First-principles data

r²SCAN predicts that Ag2SbTe in Amm2 has a real part ε<sub>1</sub> of the complex permittivity for 633 nm light of -6.1 and an imaginary relative permittivity (2nk) at 633 nm of 8.8.

r²SCAN predicts that SrIrAl in Pbcm has a real part ε<sub>1</sub> of the complex permittivity for 633 nm light of 4.5 and an imaginary relative permittivity (2nk) at 633 nm of 18.

r²SCAN gives Sc2Ni3Al in P63/mmc a real part ε<sub>1</sub> of the complex permittivity for 633 nm light of -7.0 and an imaginary relative permittivity (2nk) at 633 nm of 26.

r²SCAN predicts that Y3CuGa3Sn2 in P-62m has a real part ε<sub>1</sub> of the complex permittivity for 633 nm light of 7.8 and an imaginary relative permittivity (2nk) at 633 nm of 23.

r2SCAN+rVV10 gives palladium diselenide in R-3m a real part ε<sub>1</sub> of the complex permittivity for 633 nm light of 0.12 and an imaginary relative permittivity (2nk) at 633 nm of 26.

r²SCAN gives TmCuSn in P6<sub>3</sub>/mmc a real part ε<sub>1</sub> of the complex permittivity for 633 nm light of -5.9 and an imaginary relative permittivity (2nk) at 633 nm of 18.

r²SCAN predicts that Hf<sub>2</sub>RhGa<sub>3</sub> in Cm has a real part ε<sub>1</sub> of the complex permittivity for 633 nm light of 1.8 and an imaginary relative permittivity (2nk) at 633 nm of 20.

r²SCAN gives Mo<sub>2</sub>IrPt in Pmmm a real part ε<sub>1</sub> of the complex permittivity for 633 nm light of 0.54 and an imaginary relative permittivity (2nk) at 633 nm of 41.

r²SCAN gives ScHf<sub>2</sub>Sn in Cmcm a real part ε<sub>1</sub> of the complex permittivity for 633 nm light of 1.6 and an imaginary relative permittivity (2nk) at 633 nm of 22.

r²SCAN gives ScFe4B in P6/mmm a real part ε<sub>1</sub> of the complex permittivity for 633 nm light of -2.2 and an imaginary relative permittivity (2nk) at 633 nm of 24.

r²SCAN predicts that IrCu<sub>2</sub> in C2/m has a real part ε<sub>1</sub> of the complex permittivity for 633 nm light of -3.9 and an imaginary relative permittivity (2nk) at 633 nm of 25.

r²SCAN gives IrGaAl<sub>4</sub> in I4<sub>1</sub>/amd a real part ε<sub>1</sub> of the complex permittivity for 633 nm light of -1.1 and an imaginary relative permittivity (2nk) at 633 nm of 8.4.